{"formula": "Cu2Sb-type manganese aluminum germanide", "sg": "P4/nmm", "case": "-1% biaxial strain in the (110) plane", "expt.": "unstrained MnAlGe (Cu2Sb type, P4/nmm): ordered moment 1.7 μB (for Mn, M(I) site)", "xc": "PBEsol", "density of states within about 0.2 eV of the Fermi energy [states/eV per atom]": 0.570, "electron spin polarization in an energy window around EF [%]": -53.74, "largest single-site spin moment (m_max) [Bohr magnetons]": 1.756, "energy relative to the unstrained structure [meV atom⁻¹]": 2.880, "⟨σ∥⟩ (tension positive) [GPa]": -3.118}